[HSE06] N vacancy with added F near the Al₂O₃/Al₀.₂₅Ga₀.₇₅N(0001) interface, Ga-face Al₀.₂₅Ga₀.₇₅N(0001)/Al₂O₃, interface no. 1, 4.0 Å on the Al₀.₂₅Ga₀.₇₅N side (remark: one site in one model; this method missed its lab check): one third of the trace of the 69Ga hyperfine tensor A, atom with the most spin, charge state +1 = 868.6 MHz
[HSE06] Ga_i near the amorphous SiO₂/amorphous InGaZnO₄ interface, model 2, 0.9 Å into amorphous InGaZnO₄ from interface 2, bonded to 5 O at charge +3 and to 3 O + 1 Si at charge +1 (remark: one site in one model; its depth differs with its charge; this method missed its lab check): one third of the trace of the 69Ga hyperfine tensor A, atom with the most spin, charge state +2 = 4649.7 MHz
[HSE06] single arsenic vacancy near the interface of fully strained In₀.₅Ga₀.₅P on (001)-oriented GaAs, 4.9 Å deep in GaAs, measured from interface 1, 4-fold coordinated by Ga (remark: one site in one model; this method missed its lab check): one third of the trace of the 69Ga hyperfine tensor A, atom with the most spin, charge state 0 = 1827.0 MHz
[HSE06] As vacancy near the Al₂O₃/Ga-terminated GaAs(001) interface, interface 1 (Al₂O₃ on the upper cation-terminated (001) face of GaAs), 4.7 Å into GaAs, bonded to 4 Ga (remark: one site in one model; the defect moves or rebonds away from this site; this method missed its lab check): one third of the trace of the 69Ga hyperfine tensor A, atom with the most spin, charge state -2 = -134.6 MHz
[HSE06] vacant N site near the boundary between HfO₂ and GaN(0001), 1.5 Å into the GaN from interface 1 (Ga-face (0001) GaN against HfO₂), site bonded to 4 Ga (remark: one site in one model; this method missed its lab check): one third of the trace of the 69Ga hyperfine tensor A, atom with the most spin, charge state -2 = 2477.4 MHz
[HSE06] N vacancy decorated with 2 H atoms in the interfacial region of SiO₂ on the polar faces of GaN, Ga-face GaN(0001)/SiO₂, interface no. 1, 1.3 Å on the GaN side (remark: one site in one model; the passivant doesn't stay bonded at the defect; the defect moves or rebonds away from this site; its depth differs with its charge; this method missed its lab check): one third of the trace of the 69Ga hyperfine tensor A, atom with the most spin, charge state +2 = 3333.5 MHz